- hexagonal Ga3OsDy2 in P6_3/mmc, #194: r²SCAN bulk modulus 118 GPa
- covellite copper(II) sulfide in P6_3/mmc, #194: r²SCAN ΔHf -0.28 eV per atom; vs experimental value: formation enthalpy = -53.1 kJ/mol (covellite, 298.15 K)
- YPtCu in Pnma: r²SCAN rigidity modulus 27 GPa, Young's modulus E 76 GPa
- GaAlTe3 in Cc, (13-3) surface: r²SCAN+rVV10 surface energy 0.51 J/m2